Simulation summary

compound, space group, case, functional, remark, result
amorphous InGaZnO4 surface with an OH density of 6.9 nm⁻², -, "etch step *Zn + *OH + HF(g) → *Zn-F + H2O(g) (HF turning OH into H2O, with its F going to Zn), A = 1.16 nm² per surface cell", HSE06-D3(BJ)//r²SCAN+rVV10, "not checked against measurements; one patch of a glass that a learned potential made; the saddle covers only part of the step; the surface is metastable, as it has a lower form", activation barrier relative to the adsorbed state 0.07 eV; transition-state energy relative to the separated reactants -0.87 eV; energy barrier of the back reaction from the adsorbed products 0.33 eV
TiAl, P4/mmm, "L10 structure, in compression along [100], other stresses relaxed", RPBE, -, σ_true (compression positive) at compressive strain ε = 12% 9.37 GPa; σ_true (compression positive) at compressive strain ε = 14% 9.74 GPa; σ_true (compression positive) at compressive strain ε = 16% 9.45 GPa
CH3CH2CH2CH3* → CH3CH2CH2CH2* + H* on Rh(100), -, -, optB88-vdW//rev-vdW-DF2, the same calculation in rev-vdW-DF2 missed its lab check, transition-state energy relative to the adsorbed reactant 0.58 eV; apparent activation energy relative to the gas-phase reactant -0.07 eV
"Ge(001)-(2×1), bare except at the reaction site", -, "reaction PH* → P* + H* (decomposition of an adsorbed fragment; the group's H moves to a surface Ge atom that is bonded to its site) bridging neighbouring atoms of two dimers in one row (Ge and Ge), lateral cell area of 2.56 nm²", r²SCAN+rVV10, not checked against measurements; other bonds change too; the surface rearranged as it relaxed, ΔE_rxn 0.09 eV
(101)-oriented alpha-cristobalite SiO2 with 4.9 Q3 Si-OH surface sites per nm², -, "band of the wag of CH2 bonded to C and N (the higher in wavenumber of 2 such; one mode per cell) at the reacting site after the step O-H* + SiMe3(NEt2) → O-SiMe2(NEt2)* + CH4, A_cell = 1.6 nm²", DFT-PBEsol, such values missed their lab check in r2SCAN+rVV10; the product may have lower forms, ν̃_harm 1355 cm^-1
reaction Al(hfac)* → Al* + hfac* on Al/Cu-terminated θ-CuAl2(101), -, hfac: hexafluoroacetylacetonate, optB88-vdW//rev-vdW-DF2, this method puts whole depositions too far uphill; the surface itself rearranges, reaction energy for separately adsorbed reactants and products 0.48 eV
germanium (space group Fd-3m) substitutionally doped with vanadium to 6.8×10²⁰ atoms/cm³ (1.56 atomic percent), -, "neutral dopants in a periodic supercell, undoped r2SCAN lattice parameters, without SOC, CBM taken at L", HSE06 on r²SCAN geometries, not checked against measurements, no. of itinerant holes per dopant atom 1
a regular Al-O bond near the interface of Al2O3 on In0.5Ga0.5As(110), -, "1.8 Å into the amorphous Al2O3 from interface 1, the upper (110) face of In0.5Ga0.5As against Al2O3, total charge 0, reaction: Al-O + H2 → Al-H + H-O", RPBE, one path at one site in one model; may include a change elsewhere in the stack; no saddle lies above both ends; not checked against measurements, relative energy of the transition state (zero: separated neutral site and H2 gas molecule) 1.62 eV